Simulation summary

Q: What does r2SCAN+rVV10 give for a HfZrO4(101) (P-1) [baddeleyite (-101)]/CdCN2(01-12) (R-3m) stack?
A: The work of separation is 1.32 J/m², the shortest distance across is 2.12 Å and the interface dipole is 0.174 eV.

Task: estimate the r2SCAN+rVV10 result for a LiC(101) (Immm)/4H SiC(10-10) stack.
Answer: work of separation 1.26 J/m², shortest distance across 1.38 Å and interface dipole -2.06 eV

Q: What does r2SCAN+rVV10 with HSE06 band edges give for the HgCdTe2(001) (P-4m2) [zincblende (100)]/CdZnTe2(001) (P-4m2) [zincblende (100)] heterointerface, coincidence cell 2?
A: The valence offset (film less substrate) is 0.122 eV and the conduction offset (film less substrate) is -0.974 eV.

Task: estimate the r2SCAN+rVV10 with HSE06 band edges result for Al(110) (Fm-3m)/RbIO3(11-20) (R3m) (remark: this method failed a lab check: a barrier's change between two metals on one substrate).
Answer: electron barrier 0.764 eV and hole barrier 2.82 eV

Q: What does r2SCAN+rVV10 give for a Cr2AlC(0001) (P63/mmc)/Nb3Au(111) (Pm-3n) stack?
A: The work of separation is 4.74 J/m², the shortest distance across is 2.52 Å and the contact potential is 0.778 eV.

Q: What does r2SCAN+rVV10 with HSE06 band edges give for the Rb2PtCl6(111) (Fm-3m)/Sb2TeSe2(0001) (R3m) heterointerface?
A: The valence offset (film less substrate) is -2.14 eV and the conduction offset (film less substrate) is 0.372 eV.

Q: What does r2SCAN+rVV10 give for bilayer ZrSeS (remark: this method failed a lab check: work of separation)?
A: The work of separation is 0.278 J/m².

Q: What does r2SCAN meta-GGA give for Ruddlesden–Popper Ba3Sn2O7?
A: The density is 6.81 g/cm³, the energy above competing phases is -1 meV/atom and the cohesive energy is 5.26 eV/atom.

Task: estimate the r2SCAN+rVV10 result for a Fe2B(101) (I4/mcm)/La2O2Se(01-11) (P-3m1) stack (remark: this method failed a lab check: work of separation).
Answer: work of separation 1.70 J/m²

Task: estimate the HSE06+SOC result for a Zn0.75Cd0.25O/ZnO heterostructure (substrate: Cd0.1875Zn0.8125O(0001)).
Answer: electron barrier from the first layer into the second 0.473 eV, theoretical first layer's gap 1.90 eV and theoretical second layer's gap 2.47 eV

Q: What does r2SCAN+rVV10 with HSE06 band edges give for C2/m Zn2V2O7(110) on I4/mmm Li2CN2(213), fit 3?
A: The valence offset (film less substrate) is -2.13 eV and the conduction offset (film less substrate) is -3.60 eV.

Q: What does r2SCAN meta-GGA give for PtGe on GaSb(110)?
A: The interface energy is 0.476 J/m².

Task: estimate the r2SCAN+rVV10 result for bilayer BaPSe3.
Answer: normal stiffness 61.9 GPa/nm, shear stiffness 9.62 GPa/nm and gap between the layers' outermost nuclei 3.13 Å

Task: estimate the r2SCAN+rVV10 result for a Ti3SiC2(0001) (P63/mmc)/V2AlC(0001) (P63/mmc) stack.
Answer: work of separation 4.99 J/m², shortest distance across 2.47 Å and contact potential 0.0313 eV

Task: estimate the r2SCAN+rVV10 result for P42/mnm MoO2(100) on F-43m BAs(110) (remark: this method failed a lab check: work of separation).
Answer: work of separation 1.35 J/m²

Q: What does r2SCAN+rVV10 give for an YPd3(100) (Pm-3m)/TiSb2(110) (I4/mcm) stack, coincidence cell 2?
A: The work of separation is 3.14 J/m², the shortest distance across is 2.51 Å and the contact potential is 0.115 eV.

Task: estimate the r2SCAN+rVV10 result for a CsAuCl3(112) (I4/mmm)/Ta3N5(001) (Cmcm) stack.
Answer: work of separation 0.585 J/m², shortest distance across 2.41 Å and interface dipole 1.26 eV

Task: estimate the r2SCAN+rVV10 with HSE06 band edges result for P-4m2 InGaAs2(100) [zincblende (110)] on Pm-3m KMgF3(100).
Answer: valence offset (film less substrate) 5.10 eV and conduction offset (film less substrate) -4.14 eV

Task: estimate the r2SCAN+rVV10 result for a LiPd(10-10) (P-6m2)/Ba2ZnAs2(010) (Ibam) stack, coincidence cell 3 (remark: this method failed a lab check: work of separation).
Answer: work of separation 1.50 J/m²

Q: What does r2SCAN+rVV10 give for I4/mmm SrGa4(101) on P63/mmc AuSn(10-10)?
A: The work of separation is 1.62 J/m², the shortest distance across is 2.76 Å and the contact potential is -2.08 eV.

Task: estimate the r2SCAN+rVV10 with HSE06 band edges result for the PbO(100) (Pbcm)/MoS2(0001) (P63/mmc) heterointerface.
Answer: valence offset (film less substrate) -0.0545 eV and conduction offset (film less substrate) 1.40 eV

Task: estimate the r2SCAN+rVV10 result for R-3m RbHoSe2(10-11) on Fd-3m Si(100), fit 2.
Answer: work of separation 0.898 J/m², shortest distance across 2.36 Å and interface dipole -1.97 eV

Q: What does r2SCAN+rVV10 give for P21/m MoTe2(001) on Pmn21 Cu3AsS4(010) (remark: this method failed a lab check: work of separation)?
A: The work of separation is 0.473 J/m².

Q: What does r2SCAN+rVV10 give for a ZrN(100) (Fm-3m)/TmIn3(100) (Pm-3m) stack, coincidence cell 2?
A: The work of separation is 1.53 J/m², the shortest distance across is 2.90 Å and the contact potential is -2.15 eV.

Q: What does r2SCAN+rVV10 with HSE06 band edges give for the BN(0001) (P63/mmc)/Ba2TiSi2O8(100) (P4bm) heterointerface?
A: The valence offset (film less substrate) is 2.53 eV and the conduction offset (film less substrate) is 2.19 eV.

Q: What does r2SCAN+rVV10 with HSE06 band edges give for 1L-MgCl2/1L-PdSe2?
A: The electron barrier from the lower sheet into the upper is 1.94 eV.

Q: What does r2SCAN meta-GGA give for Ti3GeO8 (P2/m, no. 10)?
A: The density is 4.70 g/cm³, the energy above competing phases is 15 meV/atom and the cohesive energy is 6.32 eV/atom.

Q: What does r2SCAN+rVV10 with HSE06 band edges give for the Sr3GeO(100) (Pnma)/InAs(110) (F-43m) heterointerface?
A: The valence offset (film less substrate) is 0.238 eV and the conduction offset (film less substrate) is 0.605 eV.

Q: What does a dielectric-dependent hybrid+SOC give for an Ag0.5K0.5NbO3/BiScO3 heterostructure (substrate: AgNbO3(001))?
A: The hole barrier from the first layer into the second is -0.636 eV, the theoretical first layer's gap is 2.68 eV and the theoretical second layer's gap is 3.61 eV.

Q: What does r2SCAN+rVV10 give for a LaRh2(111) (Fd-3m)/TiB2(0001) (P6/mmm) stack?
A: The work of separation is 4.66 J/m², the shortest distance across is 2.31 Å and the contact potential is -3.20 eV.

Task: estimate the r2SCAN+rVV10 with HSE06 band edges result for monolayer SnS2 in contact with Nb(110) (remark: the sheet didn't stay whole; this method failed a lab check: a barrier's change between two contacts, against spectra).
Answer: electron barrier 1.23 eV and hole barrier 1.24 eV

Task: estimate the r2SCAN+rVV10 result for a Cu(111) (Fm-3m)/PdF4(110) (Fdd2) stack.
Answer: shortest distance across 1.91 Å and interface dipole -3.51 eV